DFT results

Crystal  Space group  Case  Method  Remark  Theoretical bandgap [eV]
RbSbZn  P-6m2  -  DFT (PBEsol)  -  0.42
CsLi2RbSe4Sn  P2  -  AK13  -  2.99
PbMg2ZnSe4  Pm  -  HSE06 hybrid DFT  -  1.62
CaSe3Sr2  P-3m1  lattice fixed to that of Sr2CaS3  WC  -  1.76
Ni2SnZr2  Cmmm  -  HSE06 hybrid DFT  -  0.00
LaIrNi  Imma  -  HSEsol  -  0.00
Al4Ga2LaZn  P4/mmm  -  r2SCAN meta-GGA  -  0.00
Ni6SnTa  P4/mmm  -  HISS+SOC  -  0.00
BrCl2NbO  C2/m  -  HSE06+D3(BJ)  -  3.21
SiW  P4/nmm  +2% axial strain along [100] at fixed cross-section  HSE06 hybrid DFT  -  0.00
SrIrNiZn  R3m  -  MS2  -  0.00
KSnFI2  P21/m  -1.5% biaxial strain in the (001) plane  GW (G0W0@r²SCAN)  -  4.13
O4TaTi  I41md  -  PBEsol+DMFT  -  0.70
Sc2Co2MnFeGe4  C222  -  HSE06 hybrid DFT  not the ground state  0.00
GeO4Ti  Cmmm  -  CAM-B3LYP  -  6.05
Mg2GaPN4  Pmn21  +1.6% biaxial strain in the (001) plane, other dimensions held  HSE06 hybrid DFT  -  3.79